Simulation summary

crystal; symmetry; theory; remark; result
Ba2IrCu; R3m; DFT-HSE06; doubtful: it includes the strain energy of another functional's geometry; heat of formation -0.2 eV/atom
SrHfPt; P4/nmm, #129; DFT-HSE06; -; "average DOS within approximately ±0.2 eV of the Fermi level 0.719 states/eV per atom; Hill shear modulus 25.88 GPa; Hill-averaged Young's modulus 67.10 GPa; c11 119.5 GPa; c12 46.96 GPa; c13 36.25 GPa"
BaAg2HfSe3S; P1, #1; DFT-HSE06; doubtful: the cells may differ in a second way, such as a distortion that only some of them made, so their differences needn't come from the stated change; calculated E_g 1.9 eV
LiVTe2; P63/mmc; BEEF-vdW; -; mean atomic volume 22 Å3/atom